Simulation summary

Calculations on TaW<sub>3</sub>Ag (Cm, monoclinic) (at 7.5 GPa) with DFT (PBE) yield an electronic density of states near the Fermi level (within about 0.2 eV) of 0.627 states/eV per atom.
With rSCAN, we obtain for NbWMo<sub>2</sub> (Fm-3m, cubic) an electronic density of states near the Fermi level (within about 0.2 eV) of 0.466 states/eV per atom and a Fermi velocity averaged over the Fermi surface of 7.561 10⁵ m/s.
Calculations on PtTe (R-3m, rhombohedral) (+3% uniaxial strain along [1-100], other dimensions held) with PBE+D3(BJ) yield an electronic density of states near the Fermi level (within about 0.2 eV) of 0.480 states/eV per atom, a Fermi velocity averaged over the Fermi surface of 7.967 10⁵ m/s, an E<sub>strain</sub> of 8.795 meV per atom and a uniaxial tensile stress (negative in compression) of 4.149 GPa.
Calculations on Pt<sub>6</sub>InBi (P4/mmm, tetragonal) (-0.75% uniaxial strain along [001]) with DFT (PBE) yield an electronic density of states near the Fermi level (within about 0.2 eV) of 0.445 states/eV per atom, an E<sub>strain</sub> of 0.363 meV per atom and a uniaxial tensile stress (negative in compression) of -0.702 GPa.
With vdW-DF-cx, we obtain for PdNiGe<sub>2</sub> (P2<sub>1</sub>/m, monoclinic) (+3% biaxial strain in the (010) plane) an electronic density of states near the Fermi level (within about 0.2 eV) of 0.354 states/eV per atom.
Calculations on gamma′-Pt<sub>3</sub>Al with DFT (LDA) yield an electronic density of states near the Fermi level (within about 0.2 eV) of 0.656 states/eV per atom and a Fermi velocity averaged over the Fermi surface of 3.866 10⁵ m/s.
With DFT (PBE), we obtain for PdNiGeSi (Pm, monoclinic) (+2.4% uniaxial strain along [100]) an electronic density of states near the Fermi level (within about 0.2 eV) of 0.298 states/eV per atom.
Calculations on Ta<sub>5</sub>Al<sub>2</sub>C<sub>3</sub> (R-3m, rhombohedral) (on the lattice of Hf5Al2C3) with LAK yield an electronic density of states near the Fermi level (within about 0.2 eV) of 0.321 states/eV per atom.